1. AlV6Ge (#123), (111) face: DFT-r2SCAN surface energy γ 2.39 J/m2
2. In3Lu5 (#193), (11-22) face: DFT-r2SCAN surface energy γ 1.13 J/m2
3. ordered Mg0.25Cd0.75S (#31), (110) face: r2SCAN+rVV10 surface energy γ 0.57 J/m2
4. Nb2Sr3O8 (#166), (11-20) face: DFT-r2SCAN surface energy γ 0.74 J/m2
5. Ca2Si2Sb3P (#5), (021) face: DFT-r2SCAN surface energy γ 0.58 J/m2
6. GaNaGe2O6 clinopyroxene, (110) face: DFT-r2SCAN surface energy γ 0.73 J/m2
7. Nb2CuTe4 (#6), (10-1) face: r2SCAN+rVV10 surface energy γ 0.48 J/m2
8. NdCaNaF6 (#143), (01-11) face: DFT-r2SCAN surface energy γ 0.73 J/m2
9. In7GeIrO8 (F-43m), (110) surface: r2SCAN+rVV10 surface energy γ 0.97 J/m2
10. silver zinc tin sulfide (#121), (001) face: r2SCAN+rVV10 (remark: may be polar) surface energy γ 1.29 J/m2
11. Hg2SiF5 (#11), (10-1) face: r2SCAN+rVV10 surface energy γ 0.19 J/m2
12. CoFe3 (#123), (112) face: DFT-r2SCAN surface energy γ 2.78 J/m2
13. Y3CTe (#63), (021) face: DFT-r2SCAN surface energy γ 0.90 J/m2
14. AlMn6Si (#12), (112) face: DFT-r2SCAN surface energy γ 1.66 J/m2
15. SnHfS3 (#62), (100) face: r2SCAN+rVV10 surface energy γ 0.33 J/m2
16. MnZn3S4 (#156), (11-21) face: r2SCAN+rVV10 (remark: may be polar) surface energy γ 0.87 J/m2
17. Cs3SCl (#62), (010) face: DFT-r2SCAN surface energy γ 0.14 J/m2
18. VNb2C2 (#12), (201) face: DFT-r2SCAN surface energy γ 2.36 J/m2
19. ordered Hf0.25Ti0.75N (#65), (010) face: DFT-PBEsol surface energy γ 1.54 J/m2
20. Al8Mn4Sc (#139), (101) face: DFT-r2SCAN surface energy γ 1.68 J/m2
21. 3R-RhCuO2, (01-12) face: r2SCAN+U surface energy γ 1.18 J/m2
22. Cd2Si2AsP3 (#5), (101) face: r2SCAN+rVV10 surface energy γ 0.92 J/m2
23. MoSb2O6 (#2), (1-10) face: r2SCAN+rVV10 surface energy γ 0.45 J/m2
24. Li4Ca3Ge2N6 (C2/m), (010) surface: DFT-r2SCAN surface energy γ 0.98 J/m2